Relaxed structures from a DFT study of MoO2I2 adsorbed on Mo(110) precovered with 5.3 I per nm²

They can include metastable forms and reference structures, such as a clean host or a free molecule. Learned potentials proposed many of the starting structures, and made any amorphous part.

A slab (I8Mo65O2), relaxed in rev-vdW-DF2 with the first 32 atoms held:
75
Lattice="10.9074 0 0 -3.6358 10.2836 0 0 0 27.5" pbc="T T F"
Mo 0 0 6
Mo 2.727 0 6
Mo 5.454 0 6
Mo 8.181 0 6
Mo -0.909 2.571 6
Mo 1.818 2.571 6
Mo 4.545 2.571 6
Mo 7.272 2.571 6
Mo -1.818 5.142 6
Mo 0.909 5.142 6
Mo 3.636 5.142 6
Mo 6.363 5.142 6
Mo -2.727 7.713 6
Mo 0 7.713 6
Mo 2.727 7.713 6
Mo 5.454 7.713 6
Mo 0.909 1.285 8.226
Mo 3.636 1.285 8.226
Mo 6.363 1.285 8.226
Mo 9.089 1.285 8.226
Mo 0 3.856 8.226
Mo 2.727 3.856 8.226
Mo 5.454 3.856 8.226
Mo 8.181 3.856 8.226
Mo -0.909 6.427 8.226
Mo 1.818 6.427 8.226
Mo 4.545 6.427 8.226
Mo 7.272 6.427 8.226
Mo -1.818 8.998 8.226
Mo 0.909 8.998 8.226
Mo 3.636 8.998 8.226
Mo 6.363 8.998 8.226
Mo 2.72 0 10.445
Mo 4.549 2.563 10.441
Mo 9.996 2.563 10.421
Mo 6.381 5.176 10.418
Mo -2.712 7.713 10.448
Mo 1.81 10.26 10.44
Mo 0.006 0.003 10.472
Mo 8.202 0 10.488
Mo 1.838 2.566 10.485
Mo 7.282 2.576 10.47
Mo 0.897 5.13 10.456
Mo 9.082 5.135 10.472
Mo 3.604 5.16 10.474
Mo -0.007 7.701 10.47
Mo 2.712 7.713 10.467
Mo 5.439 7.722 10.472
Mo -0.91 6.408 12.546
Mo 6.399 1.241 12.622
Mo 0.852 1.323 12.572
Mo 0.016 3.841 12.65
Mo 8.252 3.764 12.629
Mo 2.732 3.889 12.643
Mo 5.375 3.972 12.562
Mo 6.441 8.912 12.561
Mo 0.85 9.072 12.556
Mo 1.824 6.412 12.739
Mo 7.193 6.413 12.716
Mo 4.466 6.505 12.705
Mo -1.788 9.008 12.728
Mo 3.727 1.312 12.754
Mo 9.128 1.258 12.786
Mo 3.651 8.984 12.79
O 6.888 4.602 13.859
O 4.158 2.98 13.953
Mo 6.267 2.724 14.577
I 1.846 8.325 14.95
I 2.031 0.596 14.971
I 1.377 4.591 15.01
I -2.033 7.114 14.985
I 5.413 9.65 14.961
I 8.944 2.95 15.321
I 4.835 6.083 15.449
I 5.529 1.377 16.783

A slab (I8Mo65O2), relaxed in rev-vdW-DF2 with the first 32 atoms held:
75
Lattice="10.9074 0 0 -3.6358 10.2836 0 0 0 27.5" pbc="T T F"
Mo 0 0 6
Mo 2.727 0 6
Mo 5.454 0 6
Mo 8.181 0 6
Mo -0.909 2.571 6
Mo 1.818 2.571 6
Mo 4.545 2.571 6
Mo 7.272 2.571 6
Mo -1.818 5.142 6
Mo 0.909 5.142 6
Mo 3.636 5.142 6
Mo 6.363 5.142 6
Mo -2.727 7.713 6
Mo 0 7.713 6
Mo 2.727 7.713 6
Mo 5.454 7.713 6
Mo 0.909 1.285 8.226
Mo 3.636 1.285 8.226
Mo 6.363 1.285 8.226
Mo 9.089 1.285 8.226
Mo 0 3.856 8.226
Mo 2.727 3.856 8.226
Mo 5.454 3.856 8.226
Mo 8.181 3.856 8.226
Mo -0.909 6.427 8.226
Mo 1.818 6.427 8.226
Mo 4.545 6.427 8.226
Mo 7.272 6.427 8.226
Mo -1.818 8.998 8.226
Mo 0.909 8.998 8.226
Mo 3.636 8.998 8.226
Mo 6.363 8.998 8.226
Mo 5.471 0.003 10.443
Mo -0.911 2.581 10.44
Mo 0.945 5.148 10.425
Mo 9.052 5.108 10.405
Mo -0.006 7.744 10.427
Mo 4.539 10.282 10.439
Mo 1.839 2.545 10.451
Mo 4.558 2.569 10.47
Mo 7.278 2.551 10.522
Mo 3.625 5.15 10.472
Mo 6.376 5.138 10.488
Mo 2.705 7.693 10.466
Mo 5.449 7.72 10.465
Mo 8.175 7.714 10.472
Mo -0.886 10.281 10.465
Mo 7.269 10.278 10.478
Mo 0.085 3.808 12.496
Mo -0.879 6.333 12.535
Mo 3.614 9.018 12.52
Mo 3.749 1.224 12.574
Mo 9.171 1.324 12.642
Mo 5.423 3.894 12.558
Mo 7.237 6.446 12.618
Mo 1.698 6.469 12.627
Mo 0.954 1.267 12.672
Mo 2.73 3.828 12.732
Mo 4.522 6.427 12.739
Mo -1.873 9.026 12.709
Mo 6.347 8.963 12.685
Mo 6.403 1.34 12.757
Mo 0.929 8.982 12.782
Mo 8.221 3.914 12.927
O 8.687 5.771 13.949
O -1.948 8.618 14.663
Mo -0.67 7.337 14.804
I 4.399 10.249 14.843
I -0.879 2.93 14.898
I 2.587 1.846 14.98
I 2.801 5.593 14.968
I 6.296 3.235 15.076
I 6.136 7.171 15.063
I 1.141 9.127 15.597
I -0.621 5.912 17.113

A slab (I8Mo65O2), relaxed in rev-vdW-DF2 with the first 32 atoms held:
75
Lattice="10.9074 0 0 -3.6358 10.2836 0 0 0 27.5" pbc="T T F"
Mo 0 0 6
Mo 2.727 0 6
Mo 5.454 0 6
Mo 8.181 0 6
Mo -0.909 2.571 6
Mo 1.818 2.571 6
Mo 4.545 2.571 6
Mo 7.272 2.571 6
Mo -1.818 5.142 6
Mo 0.909 5.142 6
Mo 3.636 5.142 6
Mo 6.363 5.142 6
Mo -2.727 7.713 6
Mo 0 7.713 6
Mo 2.727 7.713 6
Mo 5.454 7.713 6
Mo 0.909 1.285 8.226
Mo 3.636 1.285 8.226
Mo 6.363 1.285 8.226
Mo 9.089 1.285 8.226
Mo 0 3.856 8.226
Mo 2.727 3.856 8.226
Mo 5.454 3.856 8.226
Mo 8.181 3.856 8.226
Mo -0.909 6.427 8.226
Mo 1.818 6.427 8.226
Mo 4.545 6.427 8.226
Mo 7.272 6.427 8.226
Mo -1.818 8.998 8.226
Mo 0.909 8.998 8.226
Mo 3.636 8.998 8.226
Mo 6.363 8.998 8.226
Mo 5.464 0.005 10.443
Mo 1.813 2.558 10.447
Mo 7.276 2.551 10.449
Mo 6.366 5.155 10.445
Mo 2.718 7.708 10.444
Mo 10.899 0.003 10.484
Mo 4.542 2.571 10.466
Mo 9.994 2.575 10.472
Mo -1.811 5.137 10.47
Mo 3.636 5.143 10.466
Mo 0.904 5.16 10.453
Mo -2.718 7.71 10.484
Mo 0.003 7.714 10.472
Mo 5.463 7.722 10.452
Mo -0.92 10.276 10.453
Mo 4.544 10.282 10.473
Mo 6.411 1.263 12.637
Mo 3.609 1.352 12.616
Mo 5.467 3.814 12.601
Mo 8.181 3.847 12.607
Mo 0.003 3.855 12.621
Mo 2.712 3.9 12.606
Mo 1.77 6.449 12.643
Mo 4.57 6.363 12.615
Mo 7.16 6.467 12.644
Mo 0.972 8.978 12.602
Mo 3.576 9.019 12.607
Mo 1.017 1.249 12.654
Mo 9.05 1.345 12.711
Mo -0.869 6.363 12.713
Mo 6.435 8.933 12.663
Mo -1.893 9.065 12.659
I 8.237 5.367 14.947
I -0.411 8.388 14.949
I 5.104 2.13 14.951
I -0.036 2.338 14.989
I 3.09 5.59 14.956
I 4.961 9.603 14.965
I 7.754 8.242 18.03
I 0.194 5.573 18.084
O 7.652 4.686 18.337
Mo 8.637 5.936 18.936
O 8.608 5.937 20.628

A slab (I6Mo64), relaxed in rev-vdW-DF2 with the first 32 atoms held:
70
Lattice="10.9074 0 0 -3.6358 10.2836 0 0 0 27.5" pbc="T T F"
Mo 0 0 6
Mo 2.727 0 6
Mo 5.454 0 6
Mo 8.181 0 6
Mo -0.909 2.571 6
Mo 1.818 2.571 6
Mo 4.545 2.571 6
Mo 7.272 2.571 6
Mo -1.818 5.142 6
Mo 0.909 5.142 6
Mo 3.636 5.142 6
Mo 6.363 5.142 6
Mo -2.727 7.713 6
Mo 0 7.713 6
Mo 2.727 7.713 6
Mo 5.454 7.713 6
Mo 0.909 1.285 8.226
Mo 3.636 1.285 8.226
Mo 6.363 1.285 8.226
Mo 9.089 1.285 8.226
Mo 0 3.856 8.226
Mo 2.727 3.856 8.226
Mo 5.454 3.856 8.226
Mo 8.181 3.856 8.226
Mo -0.909 6.427 8.226
Mo 1.818 6.427 8.226
Mo 4.545 6.427 8.226
Mo 7.272 6.427 8.226
Mo -1.818 8.998 8.226
Mo 0.909 8.998 8.226
Mo 3.636 8.998 8.226
Mo 6.363 8.998 8.226
Mo 2.726 0.007 10.449
Mo 4.555 2.565 10.414
Mo 9.989 2.577 10.414
Mo 0.911 5.135 10.449
Mo 5.471 0.006 10.467
Mo 1.819 2.572 10.473
Mo 7.272 2.571 10.465
Mo 6.348 5.146 10.462
Mo 9.074 5.137 10.468
Mo 3.628 5.151 10.478
Mo -2.717 7.704 10.465
Mo 0 7.713 10.479
Mo 2.718 7.722 10.464
Mo 5.455 7.713 10.483
Mo -3.626 10.276 10.479
Mo 4.561 10.28 10.462
Mo 0.839 1.326 12.562
Mo 3.668 1.269 12.643
Mo 6.321 1.339 12.581
Mo 9.057 1.299 12.644
Mo 2.8 3.822 12.561
Mo 5.489 3.843 12.642
Mo 8.224 3.804 12.579
Mo -0.028 3.874 12.644
Mo -0.877 6.383 12.565
Mo 4.5 6.474 12.604
Mo 0.88 9.045 12.564
Mo 6.412 8.958 12.605
Mo 1.826 6.419 12.745
Mo 7.25 6.41 12.735
Mo -1.821 9.009 12.747
Mo 3.662 9.016 12.735
I 2.189 0.657 14.949
I 1.451 4.488 14.95
I 5.525 5.405 14.981
I -1.966 7.146 14.983
I 1.977 8.284 14.981
I 5.398 10.023 14.988
